DFT results

rev-vdW-DF2 predicts that (CH₃)₂NNH₂(a) → N(CH₃)₂(a) + NH₂(a) on Mo(110) precovered with 10.7 × 10¹⁴ CO/cm² (1.12 nm² cell) (remark: this method missed its lab check on clean surfaces' barriers) has an activation barrier from the adsorbed reactant of 0.90 eV and an energy of the transition state less that on the clean surface, both relative to the gas of 1.28 eV.